Simulation summary

Sr3Fe2O6 (space group #167) by r2SCAN+U => Fe 3d orbital occupancy per atom 5.7, mean energy of the filled iron 3d states measured from the valence band edge -5.74 eV, O 2p orbital occupancy per atom 5.3, mean energy of the filled oxygen 2p states measured from the valence band edge -2.36 eV
Y3Mg3AgGa2 (space group #189) by r2SCAN meta-GGA => Ga 4p orbital occupancy per atom 3.0, occupied Ga 4p band center relative to the Fermi level -1.50 eV
MgFeRh4Ga2 (space group P4/mmm) by r2SCAN meta-GGA => Fe 3d orbital occupancy per atom 6.4, occupied Fe 3d band center relative to the Fermi level -3.85 eV, Rh 4d orbital occupancy per atom 8.5, occupied Rh 4d band center relative to the Fermi level -2.67 eV, Ga 4s orbital occupancy per atom 1.2, occupied Ga 4s band center relative to the Fermi level -7.40 eV
Ti2Ni2Ir2GaAl (space group P-4m2) by r2SCAN meta-GGA => Ga 4s orbital occupancy per atom 1.2, occupied Ga 4s band center relative to the Fermi level -7.91 eV, Ga 4p orbital occupancy per atom 2.6, occupied Ga 4p band center relative to the Fermi level -4.13 eV, Al 3p orbital occupancy per atom 2.5, occupied Al 3p band center relative to the Fermi level -4.10 eV